Computed values

| crystal | symmetry | system | functional | theoretical bandgap [eV] | experiment |
|---|---|---|---|---|---|
| cubic magnesium oxide (MgO) | F-43m | - | GW (G0W0 from PBE) | 5.93 | MgO (magnesia, Fm-3m): band gap 7.8 eV |
| trigonal Nb2Ta2TiHfC6 | P3m1 | 1 + 1 superlattice | r2SCAN | 0.00 | - |
| anatase TiO2 | I41/amd | - | GW (G0W0 from PBE) | 3.52 | band gap 3.29 eV (anatase) |
| orthorhombic ordered Hf0.25Zr0.75N | Cmmm | - | PBEsol | 0.00 | - |
| orthorhombic AlAgSeS | I2_12_12_1 | 1 + 1 superlattice | PBE | 1.58 | - |
| orthorhombic Cd3MgSe2S2 | Cmm2 | 1 + 1 superlattice | PBE | 1.18 | - |
| rock-salt strontium sulfide | Fm-3m | - | PBE | 2.50 | band gap 4.1 eV (298 K) |
| orthorhombic Al2GaPAs2 | Imm2 | - | PBE+D3 | 1.50 | - |
| tetragonal MoFe | P4/mmm | 3 + 3 superlattice | PBE | 0.00 | - |
| BaCaAl4Pb2Si2 | P3m1 | 2 + 2 superlattice | PBE | 0.00 | - |
| cadmium fluoride (CdF2) | - | 2D form, two layers, turned 180°, F over F | PBE+D3(BJ) | 3.62 | - |
| molybdenum ditelluride (MoTe2) | - | 2D form, two layers, parallel, Te over Te | LDA | 1.10 | - |
| CuPt-ordered Ga0.5Al0.5As | R3m | - | HSE06 | 1.47 | - |
| platinum disulfide (PtS2) | - | 2D form, two layers, turned 180°, S over S | PBE | 1.35 | - |
| trigonal NiCdO2 | P3m1 | - | optB88-vdW | 0.00 | - |
| trigonal WNbSeSTe2 | P3m1 | 1 + 1 superlattice | r2SCAN+rVV10 | 0.00 | - |